Relaxed structures from a DFT study of the reaction Pt(CH3)3(Cp)* → Pt(CH2)(CH3)2(Cp)* + H* on Si-terminated PtSi(011) (axes b < a < c) precovered with 5.7 Cl per nm²

They can include metastable forms and reference structures, such as a clean host or a free molecule. Learned potentials proposed many of the starting structures, and made any amorphous part.

A slab (Cl9Pt48Si48), relaxed in rev-vdW-DF2 with the first 48 atoms held:
105
Lattice="13.2958 0 0 -5.9615 11.8844 0 0 0 30" pbc="T T F"
Si 6.135 1.099 6
Si 12.101 1.52 6
Si 1.321 4.07 6
Si 7.286 4.491 6
Si -3.494 7.041 6
Si 2.472 7.462 6
Si 4.988 10.012 6
Si -2.342 10.433 6
Pt 3.877 0.831 6.859
Pt 8.06 2.352 6.859
Pt -0.938 3.802 6.859
Pt 3.245 5.323 6.859
Pt 7.544 6.773 6.859
Pt -1.569 8.294 6.859
Pt 2.729 9.744 6.859
Pt 6.912 11.265 6.859
Pt 10.164 0.376 7.21
Pt 1.167 1.826 7.21
Pt 5.35 3.347 7.21
Pt 9.648 4.797 7.21
Pt 0.535 6.318 7.21
Pt 4.834 7.768 7.21
Pt -4.279 9.289 7.21
Pt 0.019 10.739 7.21
Si 7.906 0.108 8.069
Si 10.422 2.658 8.069
Si 3.091 3.079 8.069
Si 5.607 5.629 8.069
Si -1.723 6.051 8.069
Si 0.793 8.601 8.069
Si 6.758 9.022 8.069
Si -4.021 11.572 8.069
Si 4.608 0.151 9.099
Si 7.124 2.701 9.099
Si -0.206 3.122 9.099
Si 2.31 5.672 9.099
Si 8.275 6.093 9.099
Si -2.505 8.643 9.099
Si 3.461 9.065 9.099
Si 5.977 11.615 9.099
Pt 0.567 0.984 9.958
Pt 4.866 2.433 9.958
Pt 9.049 3.955 9.958
Pt 0.051 5.405 9.958
Pt 4.234 6.926 9.958
Pt 8.533 8.376 9.958
Pt -0.58 9.897 9.958
Pt 3.719 11.347 9.958
Pt 6.94 0.457 10.252
Pt 11.16 1.96 10.272
Pt 2.142 3.436 10.31
Pt 6.359 4.935 10.301
Pt -2.69 6.418 10.277
Pt 1.558 7.898 10.272
Pt 5.804 9.397 10.288
Pt -3.265 10.907 10.274
Si 8.929 1.629 11.086
Si -1.955 4.274 11.071
Si 4.12 4.614 11.107
Si 6.526 7.25 11.093
Si -0.689 7.596 11.081
Si 1.718 10.207 11.114
Si 7.774 10.594 11.122
Si 2.861 1.295 11.175
Si -0.536 1.201 12.187
Si 5.549 1.636 12.219
Si 8.038 4.192 12.288
Si 0.728 4.588 12.255
Si 3.22 7.198 12.292
Si 9.215 7.524 12.27
Si -1.617 10.141 12.265
Si 4.372 10.555 12.297
Pt -3.961 9.806 12.879
Pt 1.425 2.27 12.979
Pt 0.375 11.309 13.012
Pt 10.494 0.964 13.102
Pt 5.705 3.928 13.107
Pt 10.04 5.351 13.074
Pt 0.879 6.903 13.066
Pt 5.223 8.371 13.059
Pt 7.838 1.889 13.168
Pt -1.238 3.404 13.16
Pt 3.047 4.951 13.165
Pt 7.26 6.377 13.175
Pt -1.78 7.835 13.177
Pt 2.425 9.342 13.227
Pt 3.664 0.561 13.297
Pt 6.699 10.876 13.27
Si 9.786 3.13 14.114
Si -0.996 5.687 14.112
Si 5.009 6.123 14.115
Si 7.486 8.712 14.099
Si 0.147 9.082 14.104
Si 2.654 11.609 14.161
Si 0.825 0.502 14.485
Si 4.364 2.546 14.511
Cl 2.774 3.553 15.563
Cl -3.436 11.538 15.56
Cl -0.229 1.242 16.124
Cl 5.471 1.868 16.141
Cl 9.398 3.289 16.136
Cl -0.619 5.397 16.124
Cl 4.695 6.387 16.139
Cl 7.943 8.4 16.091
Cl -0.255 9.331 16.119
